We ran PET-OMat-S (machine-learned potential) on Au2AgNiIn2 [C2] (+2% biaxial strain in the (010) plane) and found that its lowest optical-branch frequency at the BZ center (negative for an imaginary mode) is 31.78 1/cm. When VPt₂Ni₂ [C2/m] is calculated with r2SCAN meta-GGA, the lowest optical-branch frequency at the BZ center (negative for an imaginary mode) is 129.0 1/cm. When Al₅Sb₃As₂ [Cm] (biaxially strained by +1.5% in the (001) plane) is calculated with SevenNet-0 (machine-learned potential), the lowest optical-branch frequency at the BZ center (negative for an imaginary mode) is 64.80 1/cm. When VMo₂ [I4/mmm] is calculated with HSE06 hybrid DFT, the lowest optical-branch frequency at the BZ center (negative for an imaginary mode) is 204.9 1/cm. We ran r2SCAN meta-GGA on CaCdGa3 [I-4m2] (remark: doubtful) and found that its lowest optical-branch frequency at the BZ center (negative for an imaginary mode) is 59.30 1/cm. We ran DFT (PBEsol) on BaAu₂Ga₂ [I4/mmm] and found that its lowest optical-branch frequency at the BZ center (negative for an imaginary mode) is 58.90 1/cm, its phonon-limited in-plane resistivity ρ_ab at room temperature is 23.03 uOhm cm, its phonon-limited electrical resistivity ρ_c at room temperature is 61.98 uOhm cm, its electron-phonon coupling strength λ is 0.725 and its mean free path of electrons at room temperature is 4.664 nm. We ran r2SCAN meta-GGA on Ga₄PSb₃ [Cm] (biaxially strained by -2.4% in the (001) plane) and found that its lowest optical-branch frequency at the BZ center (negative for an imaginary mode) is 38.41 1/cm. We ran DFT (PBEsol) on Ca₂H₂BrI [P4mm] (same cell size and shape as Sr₂H₂BrI) and found that its lowest optical-branch frequency at the BZ center (negative for an imaginary mode) is 56.14 1/cm, its orientationally averaged electronic relative permittivity ε_r,∞ is 4.369, its n_avg (long-wavelength limit, mean over directions) is 2.090 and its optical birefringence (extraordinary minus ordinary) is -0.022. When A15 Fe [Pm-3n] (+2.4% biaxial strain in the (001) plane, other dimensions held) is calculated with r2SCAN meta-GGA, the lowest optical-branch frequency at the BZ center (negative for an imaginary mode) is 79.84 1/cm. When YZnIn₅ [P4/mmm] is calculated with PET-OMAD-S (machine-learned potential), the lowest optical-branch frequency at the BZ center (negative for an imaginary mode) is 54.10 1/cm. When RuPdZn₂ [Fm-3m] is calculated with DFT (PBEsol), the lowest optical-branch frequency at the BZ center (negative for an imaginary mode) is 172.0 1/cm, the electron-phonon coupling strength λ is 0.180 and the mean free path of electrons at room temperature is 13.30 nm. We ran MACE-MPA-0 (machine-learned potential) on InGa₂AsSb₂ [P3m1] (biaxially strained by -1.5% in the (10-10) plane) and found that its lowest optical-branch frequency at the BZ center (negative for an imaginary mode) is 35.74 1/cm. We ran HSE06 hybrid DFT on CsSrH2F [P4/mmm] (at 1 GPa) and found that its lowest optical-branch frequency at the BZ center (negative for an imaginary mode) is 48.02 1/cm. When ScTiSnN [P-3m1] is calculated with HSE06 hybrid DFT, the lowest optical-branch frequency at the BZ center (negative for an imaginary mode) is 67.11 1/cm. When Sn₃Ge₃Si₂ [P3m1] is calculated with DFT (PBEsol), the lowest optical-branch frequency at the BZ center (negative for an imaginary mode) is 36.19 1/cm. We ran r2SCAN meta-GGA on Hf₂RhAu₃ [P4mm] and found that its lowest optical-branch frequency at the BZ center (negative for an imaginary mode) is 68.65 1/cm.